First-principles data

When MoO2(acac)2 adsorbed on Mo(321) precovered with 9.0 NH per nm² (1.67 nm² cell, acac: acetylacetonate) is calculated with rev-vdW-DF2 (remark: the layer rearranges into a higher form than its reference, and a lower one may exist; the search may have missed a lower arrangement of the layer), the shortest Mo-Mo bond length at the adsorbate/surface interface is 2.65 Å, the minimum adsorbate–surface C–Mo distance is 2.40 Å, the minimum adsorbate–surface O–Mo distance is 2.02 Å, the max. C-C bond length (adsorbate) is 1.52 Å, the longest molybdenum-oxygen bond length in the adsorbate is 2.13 Å and the longest carbon-oxygen bond length in the adsorbate is 1.41 Å.